Calculated properties

Pb3Te2Br2 (C2/m, No. 12)
functional: MACE-MPA-0 (machine-learned potential)
energy of formation: -0.70 eV per atom

Mo2S2SeTe (P2_1/m, No. 11)
functional: DFT-PBEsol
mean distance from the Mo site to its 6 nearest neighbours: 2.527 Å